Ag at the coincidence interface of Ru(0001) with Ta-terminated WC-type TaN(0001) (most stable site, one solute atom per 1.01 nm², matched at 16:13 surface cells, rotated by 13.9°, TaN strained by 2.2% and 2.2%) was studied in DFT (r2SCAN) (remark: an idealized interface, with no sites tried inside the TaN), where its shortest Ag-Ru distance from the solute equals 2.73 Å, its shortest Ag-Ta distance from the solute equals 2.81 Å, its shortest Ag-N distance from the solute equals 3.71 Å, its Bader charge of the Ag solute equals -0.39 e, its Hirshfeld magnetic moment of the Ag solute equals 0.00 μB and its Voronoi volume of the Ag solute equals 15.1 Å³.